Computed values

When rhombohedral MgSnSe<sub>2</sub> (space group R-3m, #166) is calculated with r2SCAN, the mean atomic volume is 24.2 Å³ per atom.